Calculated properties

Al(CH3CH(CH2)CH3)3 adsorbed on Al-terminated γ-TiAl(110) by rev-vdW-DF2 (remark: some starts fell apart, so it may be short-lived) => ΔZPE of adsorption 0.03 eV, q_Bader(ads) -0.69 e, work function change upon adsorption at one adsorbate per 1.83 nm² -0.27 eV, maximum harmonic vibrational wavenumber of the adsorbate 3001 cm⁻¹
Ir(C2H4)2(acac) adsorbate on Ir(211), acac: acetylacetonate by rev-vdW-DF2 => ΔZPE of adsorption -0.09 eV, q_Bader(ads) -0.16 e, work function change upon adsorption at one adsorbate per 1.82 nm² -1.04 eV, maximum harmonic vibrational wavenumber of the adsorbate 3103 cm⁻¹
adsorbed Ti[CH3CH(CH3)O]4 on the aluminum-terminated (110) surface of Al3Ti by rev-vdW-DF2 => ΔZPE of adsorption 0.04 eV, q_Bader(ads) -1.96 e, work function change upon adsorption at one adsorbate per 1.87 nm² -1.04 eV, maximum harmonic vibrational wavenumber of the adsorbate 3034 cm⁻¹
Al(EtCp)(CH3)2 adsorbed on Al/Co-terminated CoAl(110) by rev-vdW-DF2 (remark: some starts fell apart, so it may be short-lived) => ΔZPE of adsorption -0.02 eV, q_Bader(ads) -0.68 e, work function change upon adsorption at one adsorbate per 1.6 nm² -0.66 eV, maximum harmonic vibrational wavenumber of the adsorbate 3032 cm⁻¹